Computed values

| Formula | Case | Method | Remark | Result |
|---|---|---|---|---|
| a Ge vacancy near the interface of SiO2 on relaxed Si0.75Ge0.25(001) | 7.9 Å into the Si0.75Ge0.25 from interface 1, at a site bonded to 1 Ge + 3 Si | HSE | one site in one model | net spin moment (charge state 0) 0.00 μB; shortest distance across the vacancy, Si-Si (charge state 0) 3.00 Å |
| extra Ti atom on the surface of free-standing pentagonal monolayer PdSe2 | - | HSE | such sites, shapes and spins missed their lab check | net spin moment (charge +1) 1 μB; distance from the Ti atom to its nearest neighbour, Se (charge +1) 2.38 Å; Bader charge of the Ti atom (charge +1) 1.56 e; distance from the Ti atom to its nearest neighbour, Se (charge 0) 2.30 Å; Bader charge of the Ti atom (charge 0) 1.64 e; net spin moment (charge -1) 1 μB |
| V_O–N complex near the a-Al2O3/bixbyite In2O3(001) interface | 2.4 Å away from interface 1, within the bixbyite In2O3 | HSE | one site in one model | net spin moment (charge state 0) 1 μB; length of the N atom's shortest bond, to In (charge state 0) 2.123 Å; intrinsic atomic orbital (IAO) charge of the N atom (charge state 0) -0.69 e; largest Hirshfeld spin of one atom, on N (charge state 0) 0.74 μB |
| in-layer Pd interstitial defect in free-standing ML 2H-WSe2 | - | HSE | the same atoms are lower as another defect; such sites, shapes and spins missed their lab check | net spin moment (charge +2) 0.0 μB; distance from the Pd atom to its nearest neighbour, Se (charge +2) 2.38 Å; Bader charge of the Pd atom (charge +2) -0.19 e; net spin moment (charge +1) 1 μB; distance from the Pd atom to its nearest neighbour, Se (charge +1) 2.38 Å; Bader charge of the Pd atom (charge +1) -0.17 e |
| Au adsorbed on free-standing single-layer 2H-MoSe2 | - | HSE | such sites, shapes and spins missed their lab check | net spin moment (charge +1) 0.0 μB; distance from the Au atom to its nearest neighbour, Se (charge +1) 2.71 Å; height of the Au atom above the sheet's outer atomic plane (charge +1) 1.95 Å; Bader charge of the Au atom (charge +1) 0.26 e; net spin moment (charge 0) 1 μB; distance from the Au atom to its nearest neighbour, Se (charge 0) 2.88 Å |
| C_S + V_S pair on opposite faces of a free-standing 2H-MoS2 monolayer | - | HSE | such sites, shapes and spins missed their lab check | net spin moment (charge +1) 1 μB; distance from the C atom to its nearest neighbour, Mo (charge +1) 1.91 Å; Bader charge of the C atom (charge +1) -1.21 e; net spin moment (charge 0) 0.0 μB; distance from the C atom to its nearest neighbour, Mo (charge 0) 1.94 Å; Bader charge of the C atom (charge 0) -1.18 e |
| Ge on Sn's site in free-standing monolayer 1T-SnS2 | - | HSE | such sites, shapes and spins missed their lab check | net spin moment (charge -2) 0.0 μB; distance from the Ge atom to its nearest neighbour, S (charge -2) 2.69 Å; Bader charge of the Ge atom (charge -2) 0.99 e |
| a Si dangling bond (backed by two Si and one Ge) near the interface of SiO2 on Si0.5Ge0.5(001) strained to Si | 0.8 Å into the Si0.5Ge0.5 from interface 2 | HSE | one site in one model | net spin moment (charge state +1) 0.00 μB; length of the Si atom's shortest bond, to Si (charge state +1) 2.295 Å; intrinsic atomic orbital (IAO) charge of the Si atom (charge state +1) 0.20 e |